{"compound": "pyrochlore Ca₂Nb₂O₇", "method": "hybrid DFT (HSE06)", "electronic permittivity": 4.66, "refractive index": 2.16, "birefringence": 0.000, "reflectance below the gap": 0.135, "electronic polarisability [Å³ per formula unit]": 18.6, "expt.": "Ca2Nb2O7 (P21): refractive index 2.17 (single crystal, greatest principal value)"}
{"compound": "Sm₂SCl₄", "space_group": "C2/c", "method": "hybrid DFT (HSE06)", "electronic permittivity": 4.08, "refractive index": 2.02, "birefringence": 0.071, "reflectance below the gap": 0.114, "electronic polarisability [Å³ per formula unit]": 20.7}
{"compound": "cubic K₂SiF₆", "method": "hybrid DFT (HSE06)", "electronic permittivity": 1.83, "refractive index": 1.35, "birefringence": 0.000, "reflectance below the gap": 0.023, "electronic polarisability [Å³ per formula unit]": 6.75, "expt.": "refractive index 1.3391 (I1_1 type, at 589 nm)"}
{"compound": "Na₄TiO₄", "space_group": "P1̄", "method": "hybrid DFT (HSE06)", "electronic permittivity": 2.59, "refractive index": 1.61, "birefringence": 0.023, "reflectance below the gap": 0.055, "electronic polarisability [Å³ per formula unit]": 10.4}
{"compound": "ZnSb₂Te", "space_group": "R3m", "method": "hybrid DFT (HSE06)", "electronic permittivity": 13.9, "refractive index": 3.72, "birefringence": 0.028, "reflectance below the gap": 0.333, "electronic polarisability [Å³ per formula unit]": 24.1}
{"compound": "Cs₂KNiF₆", "space_group": "I4/mmm", "method": "r2SCAN+U and HSE06", "electronic permittivity": 2.36, "ionic permittivity": 3.76, "refractive index": 1.54, "birefringence": 0.020, "reflectance below the gap": 0.045, "electronic polarisability [Å³ per formula unit]": 13.2}
{"compound": "Li2Si2O5", "space_group": "Ccc2", "method": "hybrid DFT (HSE06)", "electronic permittivity": 2.37, "refractive index": 1.54, "birefringence": 0.012, "reflectance below the gap": 0.045, "electronic polarisability [Å³ per formula unit]": 7.59, "expt.": "refractive index 1.547 (low-temperature form, at 589 nm, least principal value)"}
{"compound": "Bi₂P₄O₁₃", "space_group": "C2/c", "method": "DFT (r2SCAN)", "electronic permittivity": 3.10, "ionic permittivity": 10.4, "refractive index": 1.76, "birefringence": 0.063, "reflectance below the gap": 0.076, "electronic polarisability [Å³ per formula unit]": 26.1}
{"compound": "CrVF₆", "space_group": "R3̄", "method": "r2SCAN+U and HSE06", "electronic permittivity": 2.57, "ionic permittivity": 3.12, "refractive index": 1.60, "birefringence": 0.023, "reflectance below the gap": 0.054, "electronic polarisability [Å³ per formula unit]": 7.88}
{"compound": "Sr₃InRhO₆", "space_group": "R3̄c", "method": "DFT (r2SCAN)", "electronic permittivity": 4.52, "ionic permittivity": 8.17, "refractive index": 2.13, "birefringence": 0.234, "reflectance below the gap": 0.130, "electronic polarisability [Å³ per formula unit]": 19.7}
{"compound": "Rb₃CoF₆", "space_group": "C2/m", "method": "r2SCAN+U and HSE06", "electronic permittivity": 2.14, "ionic permittivity": 4.84, "refractive index": 1.46, "birefringence": 0.008, "reflectance below the gap": 0.035, "electronic polarisability [Å³ per formula unit]": 12.0}
{"compound": "α-RuP₄", "method": "hybrid DFT (HSE06)", "electronic permittivity": 13.6, "refractive index": 3.69, "birefringence": 0.059, "reflectance below the gap": 0.328, "electronic polarisability [Å³ per formula unit]": 14.9}